DFT results

- LaPd2Sb2 (Cmme): DFT-PBEsol electronic DOS in a window of about ±0.4 eV centered on the Fermi energy 0.400 states/eV per atom
- Hg7ZnTe8 (Amm2): hybrid DFT (HSE06) computed energy of the lowest unoccupied state relative to the highest occupied state 0.117 eV